1. reactant complex of the gas-phase protolysis ScCp2Cl + HCl → ScCpCl2 + CpH, in the singlet electronic state: ωB97X-D3(BJ) entropy at 298 K and 1 bar relative to the separated reactants -147.8 J/(mol K), Cl-H distance (additional bond between the two reactants) 1.95 Å, Cl-H Mayer bond order (additional bond between the two reactants) 0.17, total Hirshfeld charge on the first reactant's atoms -0.07 e
2. the reactant complex of the gas-phase protolysis NbI5 + (CH3)2NNH2 → Nb(CH3N(CH3)NH)I4 + HI, singlet: ωB97X-D3(BJ) entropy at 298 K and 1 bar relative to the separated reactants -191.2 J/(mol K), total Hirshfeld charge on the first reactant's atoms -0.41 e
3. product complex (PC) for the ligand exchange ReCl5(g) + BH3(g) → ReHCl4(g) + BH2Cl(g), on the triplet surface: ωB97X-D3(BJ) entropy at 298 K and 1 bar relative to the separated reactants -136.4 J/(mol K), Re-B distance (additional bond between the two reactants) 2.59 Å, Re-B Mayer bond order (additional bond between the two reactants) 0.26, Re-H distance (additional bond between the two reactants) 1.75 Å, Re-H Mayer bond order (additional bond between the two reactants) 0.51, Cl-B distance (additional bond between the two reactants) 1.89 Å
4. product complex of the gas-phase protolysis Ti(N(CH3)2)4 + (CH3)3CNH2 → Ti((CH3)3CNH)(N(CH3)2)3 + HN(CH3)2, in the singlet electronic state: ωB97X-D3(BJ) entropy at 298 K and 1 bar relative to the separated reactants -204.2 J/(mol K), total Hirshfeld charge on the first reactant's atoms 0.05 e
5. product complex of the gas-phase abstraction MoHCp(CO)3 + O → MoCp(CO)3 + OH, on the triplet surface: ωB97X-D3(BJ) entropy at 298 K and 1 bar relative to the separated reactants -92.8 J/(mol K), Mo-O distance (additional bond between the two reactants) 1.99 Å, Mo-O Mayer bond order (additional bond between the two reactants) 0.97, total Hirshfeld charge on the first reactant's atoms 0.41 e, net spin population on the first reactant's atoms 1.83
6. the reactant complex of the gas-phase oxidative addition Ir(Me-amd)(CO)2 + CH3OH → IrH(Me-amd)(CH3O)(CO)2, singlet; Me-amd: N,N'-dimethylacetamidinate: ωB97X-D3(BJ) entropy at 298 K and 1 bar relative to the separated reactants -142.3 J/(mol K), total Hirshfeld charge on the first reactant's atoms 0.05 e
7. reactant complex of the gas-phase addition WO2Cl2 + SiH3N(CH3)2 → WO(N(CH3)2)(SiH3O)Cl2, in the singlet electronic state: ωB97X-D3(BJ) entropy at 298 K and 1 bar relative to the separated reactants -198.1 J/(mol K), total Hirshfeld charge on the first reactant's atoms -0.25 e
8. pre-reactive complex of the gas-phase protonolysis reaction WOF4 + CH3C(O)OH -> WO(CH3C(O)O)F3 + HF, in the singlet electronic state: ωB97X-D3(BJ) entropy at 298 K and 1 bar relative to the separated reactants -156.7 J/(mol K), total Hirshfeld charge on the first reactant's atoms -0.18 e
9. reactant complex of the gas-phase ligand exchange Pt(MeCp)(CH3)3 + Al(C2H5)3 → Pt(C2H5)(MeCp)(CH3)2 + Al(C2H5)2(CH3), in the singlet electronic state: ωB97X-D3(BJ) entropy at 298 K and 1 bar relative to the separated reactants -213.6 J/(mol K), total Hirshfeld charge on the first reactant's atoms 0.20 e
10. reactant complex (RC) of the protolysis TaFI4(g) + HF(g) → TaF2I3(g) + HI(g), in the singlet electronic state: ωB97X-D3(BJ) entropy at 298 K and 1 bar relative to the separated reactants -120.7 J/(mol K), total Hirshfeld charge on the first reactant's atoms -0.10 e
11. intermediate of the gas-phase ligand exchange ScCp2Cl + Al(CH3)3 → Sc(CH3)CpCl + Al(CH3)2Cp, 2S+1 = 1, both reactant-side and product-side bonds present: ωB97X-D3(BJ) entropy at 298 K and 1 bar relative to the separated reactants -211.0 J/(mol K), Sc-Al distance (additional bond between the two reactants) 3.00 Å, Sc-Al Mayer bond order (additional bond between the two reactants) 0.13, total Hirshfeld charge on the first reactant's atoms 0.04 e
12. product complex (PC) for the ligand exchange Zr(CH3)F3(g) + Al(CH3)3(g) → Zr(CH3)2F2(g) + Al(CH3)2F(g), in the singlet electronic state: ωB97X-D3(BJ) entropy at 298 K and 1 bar relative to the separated reactants -156.7 J/(mol K), F-Al distance (additional bond between the two reactants) 1.83 Å, F-Al Mayer bond order (additional bond between the two reactants) 0.56, total Hirshfeld charge on the first reactant's atoms -0.01 e
13. Ir(CO)4···OH product complex formed by gas-phase abstraction from IrH(CO)4 by atomic oxygen, on the triplet surface: ωB97X-D3(BJ) entropy at 298 K and 1 bar relative to the separated reactants -90.5 J/(mol K), total Hirshfeld charge on the first reactant's atoms 0.20 e, net spin population on the first reactant's atoms 1.01
14. product complex (PC) for the ligand exchange RuCl2(CO)3(g) + Zn(C2H5)2(g) → Ru(C2H5)Cl(CO)3(g) + Zn(C2H5)Cl(g), in the singlet electronic state: ωB97X-D3(BJ) entropy at 298 K and 1 bar relative to the separated reactants -193.2 J/(mol K), Cl-Zn distance (additional bond between the two reactants) 2.33 Å, Cl-Zn Mayer bond order (additional bond between the two reactants) 0.51, total Hirshfeld charge on the first reactant's atoms -0.05 e
15. gas-phase adduct of CoH(PF3)3 with SiH2Cl2 preceding oxidative addition to form CoH2(SiHCl2)(PF3)3, in the singlet electronic state: ωB97X-D3(BJ) entropy at 298 K and 1 bar relative to the separated reactants -179.3 J/(mol K), Co-Cl distance (additional bond between the two reactants) 2.38 Å, Co-Cl Mayer bond order (additional bond between the two reactants) 0.36, total Hirshfeld charge on the first reactant's atoms -0.21 e
16. reactant complex of the gas-phase abstraction Rh(MeCp)(chd) + Br → Rh(cyclo[CH2CHCHCHCHCH])(MeCp) + HBr, doublet; chd: 1,3-cyclohexadiene: ωB97X-D3(BJ) entropy at 298 K and 1 bar relative to the separated reactants -111.5 J/(mol K), Rh-Br distance (additional bond between the two reactants) 2.44 Å, Rh-Br Mayer bond order (additional bond between the two reactants) 0.77, total Hirshfeld charge on the first reactant's atoms 0.32 e, net spin population on the first reactant's atoms 0.95